## MnP (Pnma)
DFT (r2SCAN) results
formation energy: -0.55 eV per atom
measured: formation enthalpy -0.5856 eV/atom (B31, 298 K)

## SrPtZn (Cmcm)
DFT (r2SCAN) results
formation energy: -0.71 eV per atom

## Li2ZrTeO6 (R3)
hybrid DFT (HSE06) results
formation energy: -2.17 eV per atom

## Ge2Te (Cmcm)
rVV10 results
formation energy: 0.01 eV per atom

## Cu2GaBSe4 (I-4)
DFT (r2SCAN) results
formation energy: -0.37 eV per atom

## Pd2SnSb (P-6m2)
DFT (r2SCAN) results
formation energy: -0.47 eV per atom

## BiS2 (C2/m)
r2SCAN+rVV10 results
formation energy: -0.37 eV per atom

## LaNiRuGe2 (I-4m2)
DFT (r2SCAN) results
formation energy: -0.68 eV per atom

## Y3AlO6 (Cmc2_1)
r2SCAN+rVV10 results
formation energy: -3.79 eV per atom

## Heusler Pd2TiIn
r2SCAN+rVV10 results
formation energy: -0.63 eV per atom

## Pd5CdP (P4/mmm)
DFT (r2SCAN) results
formation energy: -0.49 eV per atom

## GeIrO4 (Cmmm)
DFT (r2SCAN) results
formation energy: -1.28 eV per atom

## Bi3O2Te3 (I4/mmm)
r2SCAN+rVV10 results
formation energy: -0.62 eV per atom

## CuZn2GaTe4 (I-42m)
HSE06+D3 results
formation energy: -0.43 eV per atom

## HgZnTe2 (P-4m2)
DFT (PBEsol) results
formation energy: -0.26 eV per atom

## Sc2ZrO5 (Pnma)
DFT (r2SCAN) results
formation energy: -3.62 eV per atom